Computed values

DFT-LDA gives chalcopyrite MgSiP2 [I-42d] (+3% biaxial strain in the (001) plane) a m$_{h}$* (harmonic average over directions) of 0.317 mₑ.